{"formula": "CuGa2O4", "sg": "I4_1/amd", "case": "double counting: following, bands: r2scan, kelvin: 600", "xc": "r2SCAN+DMFT at 600 K, paramagnetic", "computed energy gap of the paramagnetic state from dynamical mean-field theory [eV]": 3.8, "DMFT long-time local moment along one axis in the paramagnetic state, maximum over sites [Bohr magnetons]": 0.90, "maximum DMFT instantaneous local moment √⟨m_z²⟩ [Bohr magnetons]": 0.97, "experiment": "CuGa2O4 (amorphous): optical gap 3.59 eV (film, as-deposited by RF sputtering, not crystallized, Tauc plot)"}
{"formula": "Sc4Mg3Ag3", "sg": "P4mm", "xc": "r²SCAN", "enthalpy of formation [eV atom⁻¹]": -0.17}
{"formula": "Li8Mn3Ge4O15", "sg": "Cm", "xc": "HSE", "computed energy band gap [eV]": 2.67}
{"formula": "TcMn4Os5", "sg": "P4/mmm", "xc": "r²SCAN", "shear modulus of elasticity [GPa]": 143, "E-modulus [GPa]": 360}
{"formula": "Fe4SiAs3(10-10) slab", "sg": "P6_3/mmc", "xc": "r²SCAN", "work function φ [eV]": 4.76}
{"formula": "AgSbTe3", "sg": "C2/m", "xc": "r2SCAN+rVV10", "volume [Å³/atom]": 28.8}
{"formula": "Sc4MoB4O3", "sg": "P-3m1", "xc": "r²SCAN", "theoretical density [g/cm^3]": 5.02, "ΔE vs. competing phases [meV per atom]": 112, "cohesive energy per atom [eV atom⁻¹]": 6.53, "Fermi-level density of states [per eV per atom]": 0.30}
{"formula": "AgGaS2", "sg": "Fd-3m", "xc": "r²SCAN", "theoretical density [g/cm^3]": 5.69, "ΔE vs. competing phases [meV per atom]": 199, "cohesive energy per atom [eV atom⁻¹]": 3.34, "experiment": "AgGaS2 (I-42d): density 4.702 g/cm³ (298 K)"}
{"formula": "Ba3YInSb4", "sg": "Pnma", "xc": "HSE", "net magnetization [μB per atom]": 0.00}
{"formula": "BaWF8", "sg": "P2_1/c", "xc": "r²SCAN", "enthalpy of formation [eV atom⁻¹]": -3.31}
{"formula": "MgCd2As2(01-11) slab", "sg": "P-3m1", "xc": "r2SCAN+rVV10", "γ_surf [J/m^2]": 0.59}
{"formula": "Zr2CuSi", "sg": "P4/mbm", "xc": "r²SCAN", "net magnetization [μB per atom]": 0.00}